crystal & space group & case & functional & remark & result \\
\hline
bare Cu(111) & - & reaction SiH2I2 → SiHI2* + H*, 0.88 nm² cell, gas at 10 Pa & transition-state theory on rev-vdW-DF2//r²SCAN+rVV10 & this method missed its lab check on sticking probabilities; assumes that the H is carried off; the adsorbed molecule has a nearly broken bond; with estimated vibrations & log10 of the site-normalized net reaction rate in s⁻¹ at 150 °C, with competing channels neglected -0.6; log10 of the site-normalized net reaction rate in s⁻¹ at 250 °C, with competing channels neglected 2.0; log10 of the site-normalized net reaction rate in s⁻¹ at 350 °C, with competing channels neglected 3.7; log10 of the site-normalized net reaction rate in s⁻¹ at 450 °C, with competing channels neglected 4.0 \\
α-PbO$_2$-type TiO$_2$ supercell (8 formula units) containing 6 Sn on the Ti sublattice & - & 1 SQS cell, stress = 0 & PBEsol & the same calculation in r2SCAN+rVV10 missed its lab check; these methods wrongly put other TiO2 phases below rutile; the α-PbO2-type cell's phonons weren't tested & ΔE$_{tot}$ w.r.t. the rutile-type phase -12.7 meV per formula unit \\
C6H6 adsorbed on Ru(10-15) & - & - & RPBE//rev-vdW-DF2 & the same calculation in rev-vdW-DF2 missed its lab check on binding energies & harmonic ΔG$_{ads}$ at 200 °C, 10 Pa 0.26 eV; harmonic ΔG$_{ads}$ at 300 °C, 10 Pa 0.51 eV; harmonic ΔG$_{ads}$ at 400 °C, 10 Pa 0.75 eV \\
splitting of AlH$_2$(CH$_3$)* into AlH$_2$* and CH$_3$* on Al-terminated γ-TiAl(110) & - & - & r²SCAN+rVV10//rev-vdW-DF2 & this method puts whole depositions too far uphill; the slab's lower magnetic state isn't used & surface reaction energy ΔE, each adsorbate in its own cell 0.63 eV \\
bare W(110) & - & reaction Mo(C6H6)2 → C12H11Mo* + H* (by C-H scission) at a full inhibitor layer of acetic acid (bound by AcOH → C2H3O2* + ½ H2; 7.4 per nm²), 1.48 nm² cell & rev-vdW-DF2//r²SCAN+rVV10 & not checked against measurements; a structure isn't fully relaxed; from a constrained structure, not a true saddle; the inhibitors move aside, over an unknown barrier & apparent barrier (transition state vs. separated reactants) 6.76 eV; ΔE‡ shift of the TS level by the inhibitor (inhibited − uninhibited, best site on each) 9.95 eV \\
non-crystalline In–Ga–Zn oxide with [In]:[Ga]:[Zn] = 1:3:2 & - & O atom (bonded to 1 In, 1 Ga and 1 Zn; 2.95 Å from the defect) at an O vacancy holding one H (charge -1; as H on metal; the missing O was bonded to 2 In and 1 Ga; nearest metals Ga at 1.8 Å, In at 1.8 Å, In at 2.0 Å, Ga at 3.2 Å and Ga at 3.2 Å) & r2SCAN & such values missed their lab check; a learned potential made the glass; it may ionize in a larger cell; metals trap two of the electrons, and in HSE06 such forms are almost never as stable as charge +1 & ¹⁷O quadrupole coupling C_Q (eQV_zz/h) 4.62 MHz; asymmetry parameter of the nuclear quadrupole interaction 0.60 \\
CaF2-type NiSi$_2$ & - & palladium substituting for nickel & RPBE & not checked against measurements & trace of the relaxation volume tensor 9.0 Å^3; formation energy sensitivity to equibiaxial tensile strain in the (001) plane, ∂E$_{form}$/∂ε -45 meV/%; ∂E$_{form}$/∂ε for [100] uniaxial loading with free lateral relaxation, tensile strain positive -13 meV/% \\
non-crystalline In–Ga–Zn oxide with [In]:[Ga]:[Zn] = 3:1:2 & - & Ga atom (with a share of the trapped electrons; neighbours O at 1.86, 1.88 and 1.97 Å; nearest metal In at 2.61 Å; 4.73 Å from the defect) at interstitial H (charge -1; as a hydroxyl; nearest metals In at 2.3 Å, In at 2.4 Å, In at 2.4 Å, In at 2.8 Å and In at 2.9 Å) & HSE06 ΔSCF on r²SCAN geometries & not checked against measurements; a learned potential made the glass; it may ionize in a larger cell; metals trap two of the electrons, and in HSE06 such forms are almost never as stable as charge +1; without the cell's charged background, about 0.2 eV higher per unit of positive charge & Ga 2p XPS binding energy shift vs. the mean over Ga atoms in the defect-free film -0.55 eV \\
gas-phase dissociative electron attachment e⁻ + Mo(MeCp)(CO)2(NO) → Mo(MeCp)(CO)(NO)⁻ + CO & - & - & B2GP-PLYP-D3(BJ)//ωB97X-D3(BJ) & not checked against measurements; spin-contaminated & thermodynamic energy threshold E$_{thr}$ at 0 K 1.33 eV \\
decomposition C$_2$H$_5$* → C$_2$H$_4$* + H* over MnP-structured RhSi (011), Si termination, axes b < a < c & - & - & harmonic transition-state theory on RPBE//rev-vdW-DF2 & - & log10 k$_{fwd}$ (s⁻¹) at 200 °C -2.3; log10 k$_{fwd}$ (s⁻¹) at 300 °C 0.3; log10 k$_{fwd}$ (s⁻¹) at 400 °C 2.1; log10 of the reverse rate coefficient in s⁻¹ per surface site at 300 °C, for unit coverages of the reacting species 5.9 \\
interstitial H near the Si$_{0.5}$Ge$_{0.5}$/Si(001) interface, with the Si$_{0.5}$Ge$_{0.5}$ pseudomorphic & - & d = 1.4 Å into Si from interface 1, 2-fold Si coordination for q = +1, 1-fold for q = -1 & r2SCAN & one site in one model; shallow levels aren't counted & stable charge state at the VBM of Si$_{0.5}$Ge$_{0.5}$ 1 e; stable charge state at the CBM of Si$_{0.5}$Ge$_{0.5}$ -1 e \\
gas-phase abstraction pathway from PtCl2(CO)2 + CH3 to PtCl(CO)2 + CH3Cl & - & - & transition-state theory with Eckart tunneling on PW6B95-D3(BJ)//ωB97X-D3(BJ) & not checked against measurements; strong spin-orbit coupling is left out & log₁₀ of the rate coefficient in cm³ molecule⁻¹ s⁻¹ at 100 °C in the high-pressure limit -17.5; log₁₀ of the rate coefficient in cm³ molecule⁻¹ s⁻¹ at 200 °C in the high-pressure limit -16.3; log₁₀ of the rate coefficient in cm³ molecule⁻¹ s⁻¹ at 300 °C in the high-pressure limit -15.6; log₁₀ of the rate coefficient in cm³ molecule⁻¹ s⁻¹ at 400 °C in the high-pressure limit -15.0 \\
4H-SiC & - & complex of a carbon-site vacancy and nitrogen substituting for carbon, 4H polytype, charge 0, Cs symmetry, atom: the defect's N, with 3 Si as neighbours & HSE06 at r²SCAN's lattice & - & highest local vibrational mode (LVM) frequency with only this atom allowed to move 721 cm^-1 \\
reaction Zr(CH3)(Cp)* → Zr(CH3)* + (Cp)* on Si-terminated ZrSi2(021) (axes c < a < b) & - & - & rev-vdW-DF2 & this method puts whole depositions too far uphill & surface reaction energy ΔE, each adsorbate in its own cell 1.24 eV \\
gaseous Ti(NEtMe)⁻ & - & triplet, anion of: (ethylmethylamido)titanium & B2GP-PLYP-D3(BJ)//ωB97X-D3(BJ) & the singlet is spin-contaminated, so the true gap is probably about twice this & ΔE$_{elec}$(singlet − triplet) 0.50 eV \\
non-crystalline In–Ga–Zn oxide with [In]:[Ga]:[Zn] = 2:2:1 & - & Zn atom (bonded to 4 O at 1.89 to 2.16 Å), quenched structure 6, no defects & r2SCAN & such values missed their lab check; a learned potential made the glass & C_Q (e²qQ/h) of ⁶⁷Zn 29.1 MHz; asymmetry parameter of the nuclear quadrupole interaction 0.69 \\
amorphous In-Ga-Zn oxide (In:Ga:Zn = 1:1:2) & - & Zn atom (neighbours O at 1.86, 1.87 and 1.99 Å; nearest metal In at 2.70 Å; 2.47 Å from the defect) at an O vacancy holding one H (charge 0; as H on metal; the missing O was bonded to 1 In, 1 Ga and 2 Zn; nearest metals Ga at 1.8 Å, Zn at 2.3 Å, In at 2.5 Å, Zn at 2.5 Å and Ga at 3.4 Å) & r2SCAN & not checked against measurements; a learned potential made the glass; the isotropic part lacks core polarization; this form is never the stable one in HSE06 & A$_{iso}$(⁶⁷Zn) 5.9 MHz; zinc-67 principal hyperfine parameter A of smallest magnitude -5.3 MHz; intermediate-magnitude ⁶⁷Zn A-tensor principal component 5.7 MHz; ⁶⁷Zn hyperfine principal value (largest in magnitude) 17.3 MHz \\
phosphorus-doped oxide (PSG) with 1 P per 8 Si (Si$_{32}$P$_4$O$_{74}$ cell) & - & one HCl molecule, at rest in the lowest-energy site of one cell, centered 2.96 Å from the nearest atom of the pristine glass, shortest contact H–O 1.76 Å & r²SCAN+rVV10 & the glass is a bond-switching model; for the intact gas, which may also react with the glass & highest harmonic frequency of the guest (host atoms fixed) 2360 cm^-1; 2nd highest guest harmonic frequency in the frozen-host approximation 670 cm^-1; guest harm. vib. freq. (3rd highest, glass fixed) 590 cm^-1; rigid-host harmonic frequency ω of guest mode 4 (in descending order of frequency) 120 cm^-1; rigid-host harmonic frequency ω of guest mode 5 (in descending order of frequency) 100 cm^-1; rigid-host harmonic frequency ω of guest mode 6 (in descending order of frequency) 80 cm^-1 \\
an O vacancy near the interface of amorphous HfO2 on amorphous Al2O3 & - & 0.1 Å into the amorphous Al2O3 from interface 1, total charge +2, reaction: H in the O vacancy + H on a nearby anion → the vacancy + H2 & r²SCAN + transition-state theory with a kT/h prefactor & one path at one site in one model; not checked against measurements & base-10 logarithm of the zero-point-corrected forward rate in s⁻¹ at 125 °C 10.7; base-10 logarithm of the zero-point-corrected forward rate in s⁻¹ at 400 °C 11.9; log10(k$_{rev}$/s⁻¹) with zero-point energy correction at 125 °C -3.3; log10(k$_{rev}$/s⁻¹) with zero-point energy correction at 400 °C 3.6 \\
wurtzite-structure AlN with 16.7% of its cation sites occupied by La & - & (0001) film, +1% biaxial strain, Al$_{40}$La$_8$N$_{48}$ SQS cell, homogeneous polarization switching via the h-BN-like structure & r2SCAN & the same calculation in r2SCAN+rVV10 missed its lab check; real films switch at far lower fields & E$_c$ (intrinsic, max. path slope, forward) 36.4 MV/cm; intrinsic coercive field from the maximum slope of the switching path, backward 34.7 MV/cm \\
the reaction Ir(EtCp)(cod)(g) + 81/4 O2(g) → Ir(s) + 15 CO2(g) + 21/2 H2O(g) & - & cod: 1,5-cyclooctadiene & ωB97M-V with measured sublimation enthalpies & this method missed its lab check & ΔH_298K for the reaction -87.02 eV \\
ScIr$_3$B$_4$ & P6$_3$/m, No. 176 & r2SCAN-relaxed structure & r2SCAN & - & Sharvin conductance per unit area through the (0001) plane 0.166 ×10¹⁵ S/m²; Sharvin conductance per unit area through the (10$\bar{1}$0) plane 0.128 ×10¹⁵ S/m²; Sharvin conductance per unit area through the (11$\bar{2}$0) plane 0.128 ×10¹⁵ S/m²; Sharvin conductance per unit area through the (10$\bar{1}$1) plane 0.156 ×10¹⁵ S/m² \\
rhombohedral GeTe & - & arsenic interstitial & HSE06 & a lower state may be missing; this method missed its lab check & lowest stable charge state q -1 e \\
CuAl$_2$ & I4/mcm, No. 140 & unsupported (110) film with a thickness of 3.96 nm, made, 37 atomic planes thick, aluminum outermost on each side, initially 1.35 Å from the aluminum plane beneath & RPBE on rescaled r²SCAN geometries & not checked against measurements & energy per atom relative to the bulk crystal at 0 K (excess atoms referenced to Al metal) 0.045 eV/atom; excess energy normalised by nominal surface area (T = 0 K, extra atoms referred to aluminum metal) 0.96 J m⁻² \\
gas-phase dissociative ionization e⁻ + GaMe2(OEt) → GaMe2 + OEt⁺ (rearranged) + 2 e⁻ & - & - & r²SCAN-D4//ωB97X-D3(BJ) & not checked against measurements & thermodynamic energy threshold E$_{thr}$ at 0 K 10.27 eV \\
amorphous gallium zinc oxide (Ga:Zn = 1:2 in atomic ratio) with interstitial hydrogen & - & N = 156 atoms, sample 7, E$_F$ − E$_{CBM}$ = 0, with respect to ½H$_2$ & HISS & a learned potential made the glass; the activation energy is too high, to judge by measurements & sum of the lowest formation energy and the long-range migration barrier, charge +1 1.00 eV \\
TiB$_2$ & P6/mmm, No. 191 & slip along [0001] on the (11$\bar{2}$0) plane, glide plane in the 1.51 Å interlayer gap & r2SCAN & not checked against measurements & unstable stacking fault energy γ$_{usf}$ with relaxation only normal to the slip plane 4606 mJ/m²; u$_{max}$/u$_{slip}$ on the γ-line, with relaxation only perpendicular to the slip plane 0.5; ideal shear strength (atoms relaxed only normal to the slip plane) 54.13 GPa \\
an extra Cu atom in amorphous Zn2SiO4 & - & charge +2, mean over cells & r²SCAN+rVV10 on r²SCAN geometries & not checked against measurements; a learned potential made the glass; a lower path may be missing & E$_m$ for migration 10 Å away from the lowest-energy site 2.21 eV \\
a-SiO$_2$ in the dried state (surface concentration of free OH: 1.4/nm²) with Si sites that are strained and exposed & - & (cyclopentadienyl)tris(dimethylamido)hafnium adsorbed, 1.45 nm² supercell & transition-state theory on rev-vdW-DF2//r²SCAN+rVV10 & not checked against measurements; one patch of a glass that a learned potential made; the adsorbed molecule has a nearly broken bond; the slab has a lower form & Arrhenius desorption activation energy of the intact molecule at 250 °C 3.00 eV; log10[k$_{des}$,mol (s⁻¹)] at 150 °C -12.5; log10[k$_{des}$,mol (s⁻¹)] at 250 °C -5.7; log10[k$_{des}$,mol (s⁻¹)] at 350 °C -1.0; log10[k$_{des}$,mol (s⁻¹)] at 450 °C 2.3 \\
AlH3 adsorbed on Mo(110) & - & - & r²SCAN+rVV10//rev-vdW-DF2 & the same calculation in rev-vdW-DF2 missed its lab check on binding energies; some starts fell apart, so it may be short-lived & harmonic ΔG$_{ads}$ at 200 °C, 10 Pa -2.34 eV; harmonic ΔG$_{ads}$ at 300 °C, 10 Pa -2.10 eV; harmonic ΔG$_{ads}$ at 400 °C, 10 Pa -1.86 eV \\
PH$_3$(ads) on RhAl(110) with Al/Rh termination & - & - & detailed balance with unit sticking on rev-vdW-DF2 & this method missed its lab check on binding energies & lg(k$_{des}$/s⁻¹) at T = 200 °C -0.3; lg(k$_{des}$/s⁻¹) at T = 300 °C 2.4; lg(k$_{des}$/s⁻¹) at T = 400 °C 4.3 \\
one Zn atom on free-standing pristine monolayer 1T-HfS2 & - & - & rev-vdW-DF2 on r²SCAN+rVV10 geometries & the same calculation in r2SCAN+rVV10 missed its lab check & binding energy at the most stable site, relative to the free atom (positive = bound) 0.15 eV \\